Simulation summary

With r2SCAN+rVV10, we obtain for the ligand transfer F* + B(CH3)3 → CH3* + BF(CH3)2, which hands CH3 to a top Al atom (originally bonded to 5 F) on α-phase AlF$_{3}$(11-20) (1.39 nm² surface cell) a Bader atomic charge of the reacting aluminum atom in the transition-state structure of 2.61 e, a Bader atomic charge of the reacting fluorine atom in the transition-state structure of -0.90 e, a Bader atomic charge of the reacting boron atom in the transition-state structure of 2.13 e and a Bader atomic charge of the reacting carbon atom in the transition-state structure of -0.75 e.

With r2SCAN+rVV10, we obtain for the etch step *RuF + *F → RuF2(g) (the Ru is an adatom, and takes F from the terrace) on RuAl(110) with 4.0 F per nm² on its terrace (1.00 nm² cell) (remark: r2SCAN+rVV10's magnetism here may be an artefact) a Bader atomic charge of the reacting aluminum atom in the transition-state structure of 2.02 e and a Bader atomic charge of the reacting fluorine atom in the transition-state structure of -0.70 e.

Calculations on the reaction Mg (adatom) + Al (top layer) → Mg (top layer) + Al (adatom) (an adatom's exchange into the top layer) on clean AlAs(110) surface (1.36 nm² surface cell) with r2SCAN+rVV10 yield a q$_{B}$(reacting Al, TS) of 0.63 e and a q$_{B}$(reacting Mg, TS) of 1.56 e.

Calculations on the reaction N-AlMeCl* + H → N-AlCl* + CH4 (ligand's removal by a hydrogen atom; following N-H* + AlMe2Cl → N-AlMeCl* + CH4; the grafted Al is bonded to one N and one NH2 of the surface) on AlN(10-10), with one NH2 on each top Al and one H on each top N (0.93 nm² cell) with r2SCAN+rVV10 (remark: charges from the smooth valence density) yield a net charge on the reacting Al atom from Bader analysis of the transition state of 2.23 e, a net charge on the reacting C atom from Bader analysis of the transition state of -0.54 e and a net charge on the reacting H atom from Bader analysis of the transition state of -0.12 e.

Calculations on the ligand transfer F* + GaCl3 → Cl* + GaFCl2, which hands Cl to a top Al atom (originally bonded to 2 O and 2 F) on fluorinated α-Al2O3(0001), with 10.2 F per nm² (1.37 nm² cell) with r2SCAN+rVV10 (remark: the starting site has a lower form) yield a Bader atomic charge of the reacting aluminum atom in the transition-state structure of 2.58 e, a Bader atomic charge of the reacting fluorine atom in the transition-state structure of -0.82 e, a Bader atomic charge of the reacting gallium atom in the transition-state structure of 1.76 e and a Bader atomic charge of the reacting chlorine atom in the transition-state structure of -0.77 e.